Calculated properties

At the HSE level, triclinic Ho₂₁Ga₄₀Sb₂ in P1̄, no. 2 shows an energy of formation of -0.70 eV per atom.
According to r²SCAN, a hexagonal Zr₆ZnSb₂(213̄1) slab in P6̄2m, no. 189 has a surface energy of 1.76 J/m².
According to r2SCAN+D4, monoclinic Lu₆Y₄Te₁₅ in C2/m, no. 12 has a calculated band gap of 0.85 eV.
According to r²SCAN, monoclinic Ta₂VC₃ in C2/m, no. 12 has a bulk modulus of 295 GPa.